calcite-type vanadium borate by PBE0 → spin magnetic moment μ_S on the vanadium atom 1.60 μ_B
V5Si3 in I4/mcm by PBE0 → spin magnetic moment μ_S on the vanadium atom 0.00 μ_B
D022 vanadium trialuminide by revPBE → spin magnetic moment μ_S on the vanadium atom 0.00 μ_B
A15 V3Sn by vdW-DF3-opt2 → spin magnetic moment μ_S on the vanadium atom 0.00 μ_B